First-principles data

We ran r2SCAN on a neutral vacant bismuth site (site 2 of 2) in Ag<sub>2</sub>Bi<sub>2</sub>Cs<sub>3</sub>Rb (space group Pm, monoclinic) (periodic cell with 32 atoms) and found that its average outward displacement of the defect's nearest neighbors is -0.113 Å and its maximum atomic displacement in the host lattice is 0.763 Å.
When a neutral vacant aluminum site in AlGaP<sub>2</sub> (space group P3m1, trigonal) (periodic cell with 36 atoms) is calculated with r2SCAN, the average outward displacement of the defect's nearest neighbors is -0.030 Å and the maximum atomic displacement in the host lattice is 0.079 Å.
We ran r2SCAN on a neutral Fe-on-Ir antisite in FeIr4Co3 (space group I4/mmm) (32-atom cell) and found that its average outward displacement of the defect's nearest neighbors is -0.013 Å and its maximum atomic displacement in the host lattice is 0.032 Å.
We ran r2SCAN on a neutral Zr vacancy (8-fold site) in Zr3SiO8 (space group I-42m) (24-atom cell) and found that its average outward displacement of the defect's nearest neighbors is 0.139 Å and its maximum atomic displacement in the host lattice is 0.281 Å.
When a neutral indium-on-arsenic antisite (site 2 of 5) in As<sub>5</sub>GaIn<sub>7</sub>Sb<sub>3</sub> (space group R3m, rhombohedral) (periodic cell with 48 atoms) is calculated with r2SCAN, the average outward displacement of the defect's nearest neighbors is 0.099 Å and the maximum atomic displacement in the host lattice is 0.185 Å.
We ran r2SCAN on a neutral Lu vacancy in LuAg4 (space group C2/m) (30-atom cell) and found that its average outward displacement of the defect's nearest neighbors is -0.077 Å and its maximum atomic displacement in the host lattice is 0.144 Å.
We ran HSE06 on a neutral C vacancy in CsCoC4O4 (space group I-4) (40-atom cell) and found that its average outward displacement of the defect's nearest neighbors is -0.722 Å and its maximum atomic displacement in the host lattice is 1.355 Å.
We ran r2SCAN on a neutral vacant silicon site (site 3 of 3) in GeSi<sub>3</sub>Ti<sub>4</sub> (space group P2/m, monoclinic) (periodic cell with 32 atoms) and found that its average outward displacement of the defect's nearest neighbors is -0.015 Å and its maximum atomic displacement in the host lattice is 0.090 Å.